DFT results

Q: What does r2SCAN+rVV10 give for RbCaHgBr5 (space group C2/c)?
A: The rubidium electric field gradient (V_zz) is 3.57 ×10²¹ V/m², the electric field gradient asymmetry η at the rubidium nucleus is 0.22, the absolute value of the nuclear quadrupole coupling constant of rubidium is 11.5 MHz, the highest zero-field quadrupole resonance frequency of the Rb nuclei is 5.81 MHz, the calcium electric field gradient (V_zz) is -2.23 ×10²¹ V/m² and the electric field gradient asymmetry η at the calcium nucleus is 0.15.

Task: estimate the r2SCAN result for CaRhAl (space group No. 57).
Answer: aluminum electric field gradient (V_zz) -2.53 ×10²¹ V/m², electric field gradient asymmetry η at the aluminum nucleus 0.65, absolute value of the nuclear quadrupole coupling constant of aluminum 8.97 MHz and highest zero-field quadrupole resonance frequency of the Al nuclei 2.52 MHz

Q: What does r2SCAN+rVV10 give for Ce4GePo3 (space group I4/mmm)?
A: The germanium electric field gradient (V_zz) is -4.79 ×10²¹ V/m², the electric field gradient asymmetry η at the germanium nucleus is 0.00, the absolute value of the nuclear quadrupole coupling constant of germanium is 22.7 MHz and the highest zero-field quadrupole resonance frequency of the Ge nuclei is 3.78 MHz.

Q: What does r2SCAN+rVV10 give for Cs4AtCl3 (space group Cmmm)?
A: The astatine electric field gradient (V_zz) is 3.46 ×10²¹ V/m² and the electric field gradient asymmetry η at the astatine nucleus is 0.71.

Q: What does r2SCAN give for Nd3UO6Cl3 (space group No. 176)?
A: The uranium electric field gradient (V_zz) is -106 ×10²¹ V/m², the electric field gradient asymmetry η at the uranium nucleus is 0.00, the oxygen electric field gradient (V_zz) is 1.13 ×10²¹ V/m², the electric field gradient asymmetry η at the oxygen nucleus is 0.29, the absolute value of the nuclear quadrupole coupling constant of oxygen is 0.700 MHz and the highest zero-field quadrupole resonance frequency of the O nuclei is 0.207 MHz.

Task: estimate the r2SCAN+rVV10 result for K3Bi3NpS8 (space group No. 166).
Answer: potassium electric field gradient (V_zz) -1.51 ×10²¹ V/m², electric field gradient asymmetry η at the potassium nucleus 0.23, absolute value of the nuclear quadrupole coupling constant of potassium 2.19 MHz, highest zero-field quadrupole resonance frequency of the K nuclei 1.11 MHz, bismuth electric field gradient (V_zz) -5.70 ×10²¹ V/m² and electric field gradient asymmetry η at the bismuth nucleus 0.98

Task: estimate the r2SCAN+rVV10 result for Na2AgCdBr6 (space group No. 1).
Answer: silver electric field gradient (V_zz) -5.68 ×10²¹ V/m², electric field gradient asymmetry η at the silver nucleus 0.03, cadmium electric field gradient (V_zz) -9.71 ×10²¹ V/m² and electric field gradient asymmetry η at the cadmium nucleus 0.14

Task: estimate the r2SCAN+rVV10 result for La3YAs4 (space group Cmmm).
Answer: yttrium electric field gradient (V_zz) -0.31 ×10²¹ V/m² and electric field gradient asymmetry η at the yttrium nucleus 0.10

Q: What does r2SCAN+rVV10 give for Cs3Sr2CaCl9 (space group No. 164)?
A: The strontium electric field gradient (V_zz) is -0.138 ×10²¹ V/m², the electric field gradient asymmetry η at the strontium nucleus is 0.00, the absolute value of the nuclear quadrupole coupling constant of strontium is 1.01 MHz, the highest zero-field quadrupole resonance frequency of the Sr nuclei is 0.169 MHz, the calcium electric field gradient (V_zz) is 0.089 ×10²¹ V/m² and the electric field gradient asymmetry η at the calcium nucleus is 0.00.

Q: What does r2SCAN give for BaLaIr4Ge4 (space group No. 123)?
A: The barium electric field gradient (V_zz) is -10.5 ×10²¹ V/m², the electric field gradient asymmetry η at the barium nucleus is 0.00, the absolute value of the nuclear quadrupole coupling constant of barium is 60.2 MHz, the highest zero-field quadrupole resonance frequency of the Ba nuclei is 30.1 MHz, the lanthanum electric field gradient (V_zz) is -10.3 ×10²¹ V/m² and the electric field gradient asymmetry η at the lanthanum nucleus is 0.00.

Q: What does r2SCAN give for SrPd4As6 (space group No. 15)?
A: The strontium electric field gradient (V_zz) is -3.56 ×10²¹ V/m², the electric field gradient asymmetry η at the strontium nucleus is 0.58, the absolute value of the nuclear quadrupole coupling constant of strontium is 26.3 MHz and the highest zero-field quadrupole resonance frequency of the Sr nuclei is 4.26 MHz.

Q: What does r2SCAN give for Sr3Nb2O8 (space group No. 166)?
A: The niobium electric field gradient (V_zz) is 0.42 ×10²¹ V/m², the electric field gradient asymmetry η at the niobium nucleus is 0.00, the absolute value of the nuclear quadrupole coupling constant of niobium is 3.26 MHz and the highest zero-field quadrupole resonance frequency of the Nb nuclei is 0.543 MHz.

Task: estimate the r2SCAN result for Ba2Pt6CuSi (space group R-3m).
Answer: barium electric field gradient (V_zz) -7.91 ×10²¹ V/m², electric field gradient asymmetry η at the barium nucleus 0.00, absolute value of the nuclear quadrupole coupling constant of barium 45.1 MHz, highest zero-field quadrupole resonance frequency of the Ba nuclei 22.6 MHz, copper electric field gradient (V_zz) 7.23 ×10²¹ V/m² and electric field gradient asymmetry η at the copper nucleus 0.00

Q: What does r2SCAN give for Mn4InGaC2 (space group No. 187)?
A: The indium electric field gradient (V_zz) is -13.3 ×10²¹ V/m², the electric field gradient asymmetry η at the indium nucleus is 0.00, the absolute value of the nuclear quadrupole coupling constant of indium is 248 MHz, the highest zero-field quadrupole resonance frequency of the In nuclei is 41.4 MHz, the gallium electric field gradient (V_zz) is -10.0 ×10²¹ V/m² and the electric field gradient asymmetry η at the gallium nucleus is 0.00.

Task: estimate the r2SCAN result for BaPtSn (space group No. 12).
Answer: barium electric field gradient (V_zz) -7.04 ×10²¹ V/m², electric field gradient asymmetry η at the barium nucleus 0.12, absolute value of the nuclear quadrupole coupling constant of barium 40.2 MHz, highest zero-field quadrupole resonance frequency of the Ba nuclei 20.1 MHz, tin electric field gradient (V_zz) 15.6 ×10²¹ V/m² and electric field gradient asymmetry η at the tin nucleus 0.81

Task: estimate the r2SCAN result for Na3Cd2RuO6 (space group No. 12).
Answer: cadmium electric field gradient (V_zz) 6.24 ×10²¹ V/m², electric field gradient asymmetry η at the cadmium nucleus 0.25, ruthenium electric field gradient (V_zz) -2.28 ×10²¹ V/m², electric field gradient asymmetry η at the ruthenium nucleus 0.30, absolute value of the nuclear quadrupole coupling constant of ruthenium 25.4 MHz and highest zero-field quadrupole resonance frequency of the Ru nuclei 7.48 MHz

Task: estimate the r2SCAN+rVV10 result for RbAgAl2I8 (space group No. 147).
Answer: rubidium electric field gradient (V_zz) 0.06 ×10²¹ V/m², electric field gradient asymmetry η at the rubidium nucleus 0.00, absolute value of the nuclear quadrupole coupling constant of rubidium 0.193 MHz, highest zero-field quadrupole resonance frequency of the Rb nuclei 0.097 MHz, silver electric field gradient (V_zz) -0.66 ×10²¹ V/m² and electric field gradient asymmetry η at the silver nucleus 0.00

Task: estimate the r2SCAN result for Sr10(AsO4)6S (space group No. 147).
Answer: arsenic electric field gradient (V_zz) 1.63 ×10²¹ V/m², electric field gradient asymmetry η at the arsenic nucleus 0.92, absolute value of the nuclear quadrupole coupling constant of arsenic 12.3 MHz, highest zero-field quadrupole resonance frequency of the As nuclei 6.96 MHz, sulfur electric field gradient (V_zz) 4.12 ×10²¹ V/m² and electric field gradient asymmetry η at the sulfur nucleus 0.00

Q: What does r2SCAN give for NaTl2GaF6 (space group No. 225)?
A: The sodium electric field gradient (V_zz) is 0.00 ×10²¹ V/m², the thallium electric field gradient (V_zz) is 0.00 ×10²¹ V/m², the gallium electric field gradient (V_zz) is 0.00 ×10²¹ V/m², the fluorine electric field gradient (V_zz) is 8.05 ×10²¹ V/m² and the electric field gradient asymmetry η at the fluorine nucleus is 0.00.

Q: What does r2SCAN give for K2OsO2Cl4 (space group No. 139)?
A: The potassium electric field gradient (V_zz) is -0.38 ×10²¹ V/m², the electric field gradient asymmetry η at the potassium nucleus is 0.00, the absolute value of the nuclear quadrupole coupling constant of potassium is 0.560 MHz, the highest zero-field quadrupole resonance frequency of the K nuclei is 0.280 MHz, the oxygen electric field gradient (V_zz) is -9.29 ×10²¹ V/m² and the electric field gradient asymmetry η at the oxygen nucleus is 0.00.

Q: What does r2SCAN give for CrNi5Pt2 (space group Pbam)?
A: The chromium electric field gradient (V_zz) is 2.02 ×10²¹ V/m², the electric field gradient asymmetry η at the chromium nucleus is 0.04, the absolute value of the nuclear quadrupole coupling constant of chromium is 7.32 MHz and the highest zero-field quadrupole resonance frequency of the Cr nuclei is 3.66 MHz.

Q: What does r2SCAN give for W2Ru6B (space group No. 225)?
A: The tungsten electric field gradient (V_zz) is 0.00 ×10²¹ V/m², the ruthenium electric field gradient (V_zz) is -4.50 ×10²¹ V/m², the electric field gradient asymmetry η at the ruthenium nucleus is 0.00, the absolute value of the nuclear quadrupole coupling constant of ruthenium is 50.1 MHz, the highest zero-field quadrupole resonance frequency of the Ru nuclei is 15.0 MHz and the boron electric field gradient (V_zz) is 0.00 ×10²¹ V/m².

Q: What does r2SCAN+U give for CaGa2VO6 (space group No. 15)?
A: The calcium electric field gradient (V_zz) is 3.56 ×10²¹ V/m², the electric field gradient asymmetry η at the calcium nucleus is 0.51, the absolute value of the nuclear quadrupole coupling constant of calcium is 3.51 MHz, the highest zero-field quadrupole resonance frequency of the Ca nuclei is 0.731 MHz, the gallium electric field gradient (V_zz) is -2.75 ×10²¹ V/m² and the electric field gradient asymmetry η at the gallium nucleus is 0.41.

Q: What does r2SCAN+rVV10 give for LiTlPb2Cl6 (space group No. 146)?
A: The lithium electric field gradient (V_zz) is 0.00 ×10²¹ V/m², the thallium electric field gradient (V_zz) is 6.81 ×10²¹ V/m² and the electric field gradient asymmetry η at the thallium nucleus is 0.00.